fluorite CaF2, rhenium substituting for calcium by DD-RSH-CAM → r_min(Re–F), charge state q = +4 1.89 angstrom, rhenium displacement from the lattice site in the +4 charge state 0.02 angstrom, r_min(Re–F), charge state q = +3 1.98 angstrom, rhenium displacement from the lattice site in the +3 charge state 0.00 angstrom, r_min(Re–F), charge state q = +2 2.05 angstrom, rhenium displacement from the lattice site in the +2 charge state 0.00 angstrom